Simulation summary

Calculations on a (11-20)-oriented surface of thallium hexafluorogermanate (Tl2GeF6) (space group P-3m1, #164) (11.6 Å film) with HSE06 yield a conduction band minimum below the vacuum level of 2.50 eV.
With HSE06, we obtain for Mo_Si in CdI2-type silicon disulfide (space group P-3m1, #164) (1 in 9) (remark: doubtful) a calculated largest eigenvalue gap in the neighborhood of the Fermi level of 0.969 eV.
Calculations on HfNbPd (space group P4/nmm, #129) with HSE06 (remark: doubtful: it includes the strain energy of another functional's geometry) yield a formation energy from the elements of -0.51 eV/atom.
Calculations on Pb_In in Li2AgInCl6 (space group R3, #146) (1 in 4) with PBEsol (remark: doubtful) yield a total magnetic moment per cell of 0.360 Bohr magnetons and a largest atomic spin magnetic moment of 0.037 Bohr magnetons.
With HSE06, we obtain for neutral V_Ba in BaSn2Te3 (space group Pmc2_1, #26) (24-atom cell, from the pure elements) (remark: doubtful: it includes the strain energy of another functional's geometry) a formation energy E_f of 4.84 eV.
Calculations on As_Se (next to 3 Ta) in HfTaS2Se2 (space group Cm, #8) (1 in 12) with r2SCAN+D3(BJ) yield a cell parameter a of 13.59 Å, a b lattice parameter of 3.550 Å, a lattice parameter c of 12.32 Å, an average distance from the dopant site to its 3 nearest neighbors of 2.557 Å and a relative change in volume per atom of -0.311 %.
With PBEsol, we obtain for neutral Li_i in KLaTi2O6 (space group P4/mmm, #123) (40-atom cell) a calculated largest eigenvalue gap in the neighborhood of the Fermi level of 1.967 eV and a calculated occupied-unoccupied gap of 0.000 eV.
With rVV10, we obtain for a neutral Cl vacancy in Li2HOCl (space group P4mm) (40-atom cell) a total magnetic moment per cell of 1 Bohr magnetons and a largest atomic spin magnetic moment of 0.018 Bohr magnetons.
Calculations on a neutral Lu-on-Rh antisite (next to 6 Lu and 3 Sn) in LuRhSn (space group P31m) (27-atom cell, from the pure elements) with SevenNet-0 (machine-learned potential) yield a formation energy E_f of 2.36 eV.
With HSE06, we obtain for a (100)-oriented surface of AuAg4In (space group C2/m, #12) (8.7 Å film) (remark: doubtful: the k-mesh, or the interpolation on it, may be too coarse) a work function of 4.18 eV.
With PET-MAD-S 1.6 (machine-learned potential), we obtain for Sb substituting for Te (next to 3 Ta) in TaW3Se6Te2 (space group P3m1) (1 in 6) (remark: doubtful: it includes the strain energy of another functional's geometry) a substitution energy E_sub of 0.84 eV.
With vdW-DF2, we obtain for a (100)-oriented surface of Cu8P (space group I4/mmm, #139) (3.8 Å film) a DOS near E_F (about ±0.2 eV) of 0.404 states/eV per atom.
Calculations on Fe4Co3Pd (space group I41/amd) with PBEsol yield a minimum optical phonon frequency ω_min at the Γ point (imaginary modes negative) of 34.38 cm-1.
Calculations on a thin (101)-oriented layer of CaCoSb2 (about 8 Å thick (on the ordered crystal's own axes)) with HSE06 (remark: doubtful) yield a work function of 4.51 eV.
With HSE06, we obtain for a thin (100)-oriented layer of Au2Cu8Ge (about 13 Å thick (on the ordered crystal's own axes), with Pt for the outermost Au) a DOS near E_F (about ±0.2 eV) of 0.253 states/eV per atom.
Calculations on Ta3Al (space group Cmcm, #63) with r2SCAN+SOC yield a V/N of 17.3 Å3/atom.
With PBEsol, we obtain for Ga_Al (next to 6 Al, 6 Ni and 2 Pt) in PtNi2Al3 (space group Pmmm, #47) (1 in 12) a substitution energy E_sub of 0.61 eV.
Calculations on a thin (11-20)-oriented layer of KBaBi (about 12 Å thick) with PBEsol yield a work function of 2.67 eV.
With LDA, we obtain for a (11-20)-oriented surface of SrNiGe2 (space group R-3m, #166) (8.0 Å film) a work function of 3.72 eV.
With HSE06, we obtain for Na3Ca2TaO6 (space group Fddd) a formation energy from the elements of -2.59 eV/atom.
With HSE06, we obtain for VW7Mo4Pd4 (space group I4mm, #107) a calculated bandgap energy of 0.00 eV.
Calculations on BaSrPbGe (space group C2) with optB86b-vdW yield a DOS near E_F (about ±0.4 eV) of 0.453 states/eV per atom.
With HSE06, we obtain for ordered CuMg0.5Zn0.5P2O7 (space group C2, #5) a calculated bandgap energy of 3.68 eV.
With HSEsol, we obtain for the (100) surface of In4S3Se3 (space group C2) (19.6 Å film) a calculated bandgap energy of 1.00 eV.
Calculations on a two-dimensional (2D) nanosheet of ordered W0.2Mo0.8S0.8Se1.2 with TASK (remark: doubtful) yield a conduction band minimum below the vacuum level of 4.07 eV.
Calculations on neutral Cu_Au (site 2 of 7) in Au14CuGe (space group Amm2, #38) (32-atom cell, from the pure elements) with r2SCAN+SOC (remark: doubtful: it includes the strain energy of another functional's geometry) yield a formation energy E_f of 0.10 eV.
Calculations on MnFeAl (space group I4mm, #107) with HSE06 (remark: doubtful: it includes the strain energy of another functional's geometry) yield a formation energy from the elements of 0.39 eV/atom.
With PBEsol, we obtain for neutral V_I in thallous iodate (TlIO3) (space group R3m, #160) (45-atom cell) a total magnetic moment per cell of 1 Bohr magnetons and a largest atomic spin magnetic moment of 0.280 Bohr magnetons.
With r²SCAN, we obtain for ordered Cd0.8Zn0.2Se0.6S0.4 (space group C2, #5) a formation energy from the elements of -0.79 eV/atom.
Calculations on RaGa2SiSe6 (space group P1, #1) with HSEsol yield a calculated largest eigenvalue gap in the neighborhood of the Fermi level of 3.126 eV and a calculated occupied-unoccupied gap of 3.126 eV.
With HSE06, we obtain for MgSc2Hf (space group P4/mmm, #123) a calculated bandgap energy of 0.00 eV.
With MACE-MPA-0 (machine-learned potential), we obtain for Ba2La4Sb3O2 (space group I4/mmm) a V/N of 30.8 Å3/atom.